DFT results

- LiAg3O2 (space group Ibam, orthorhombic): r²SCAN formation energy from the elements -0.7 eV per atom
- ScTi2N2 (space group Immm, orthorhombic): r²SCAN r2SCAN square-wire resistivity ρ (w = 8 nm, T = 300 K, any SOC correction included) 35.3 μΩ cm, Drude momentum relaxation time of electrons at room temperature in r2SCAN, with any spin-orbit coupling correction included 11.6 fs, Ziman resistivity ρ_e-ph at T = 77 K (r²SCAN plus SOC correction, if any) 1.37 μΩ cm, plasma frequency (r2SCAN, with any SOC correction) 3.98 eV, relative increase in electron-phonon resistivity with temperature at room temperature in r²SCAN (spin-orbit correction included, if any) 0.472 % per K, ρ_max/ρ_min over crystal directions 1.36
- K3Sc(BO3)2 (space group P-3m1, trigonal): r²SCAN0, of the electrons alone, at long wavelengths optical anisotropy Δn 0.107, refractive index n 1.605
- La2MgMnO6 (space group P21/c, monoclinic): r²SCAN+U largest atomic magnetic moment 2.57 μB, magnetization 0.00 T, energetic preference for ferromagnetism over the lowest-lying alternative ordering -3 meV per magnetic atom